DFT results

| Compound | Symmetry | Functional | Remark | ΔHf [eV atom⁻¹] |
|---|---|---|---|---|
| TaWN2 | P-3m1 | AM05 | doubtful: it includes the strain energy of another functional's geometry | -0.90 |
| monoclinic LaCoNiGa₅ | C2/m | r2SCAN+rVV10 | doubtful: it includes the strain energy of another functional's geometry | -0.51 |
| LaCoAl4 | Cmcm | DFT (LDA) | doubtful: it includes the strain energy of another functional's geometry | -0.51 |
| rhombohedral CdGaAsSe | R3m | DFT (LDA) | doubtful: it includes the strain energy of another functional's geometry | -0.39 |
| orthorhombic Ca₂FeCuO₄ | Cmmm | TPSS | doubtful: it includes the strain energy of another functional's geometry | -1.94 |
| rhombohedral Ti₃MnS₆ | R3̄ | hybrid DFT (HSE06) | doubtful: it includes the strain energy of another functional's geometry | -1.37 |
| tetragonal Ba₄GeBr₁₀ | I4/m | DFT (PBEsol) | - | -2.00 |
| monoclinic HgSnSTe | P2₁/m | rMS-RPBEl | doubtful: it includes the strain energy of another functional's geometry | -0.11 |
| RuCu3Al6 | P3m1 | WC | doubtful: it includes the strain energy of another functional's geometry | -0.31 |
| rhombohedral Zr₂PtNiSi₂ | R3m | DFT (r2SCAN) | - | -0.99 |
| tetragonal LiCuBi₂O₂S₂ | P4̄m2 | MACE-MPA-0+D3(BJ) (machine-learned potential) | - | -1.10 |
| BaHfSn2O6 | P4mm | OFR2 | - | -2.43 |
| monoclinic Sn₆P₃Se₄S₂ | C2/m | r2SCAN+D3(BJ) | - | -0.31 |
| orthorhombic VMnIrRh | Pmmm | RPA@PBEsol | doubtful: it includes the strain energy of another functional's geometry | -0.39 |
| BaSrAgP | F-43m | RPA@r2SCAN | - | -0.74 |
| HfSi3O8 | C2/m | DFT (LDA) | doubtful: it includes the strain energy of another functional's geometry | -3.13 |
| tetragonal TaAg₃ | P4/nmm | hybrid DFT (HSE06) | doubtful: it includes the strain energy of another functional's geometry | 0.09 |
| triclinic MgIn₂SnAs₄ | P1 | AM05 | doubtful: it includes the strain energy of another functional's geometry | -0.23 |
| monoclinic As₂OS₂ | C2/m | rev-vdW-DF2 | - | -0.53 |
| tetragonal BaCo₂Ge₂ | I4/mmm | DFT (r2SCAN) | doubtful: it includes the strain energy of another functional's geometry | -0.31 |
| tetragonal Ti₄Mn₃Pd | P4/mmm | SevenNet-l3i5 (machine-learned potential) | - | -0.41 |
| rhombohedral RbScTe₂ | R3̄m | DFT (PBEsol) | - | -1.24 |
| Ta3Re4Si | Pmmm | DFT (LDA) | doubtful: it includes the strain energy of another functional's geometry | -0.32 |
| orthorhombic HgScAu | Cmcm | SG4 | - | -0.61 |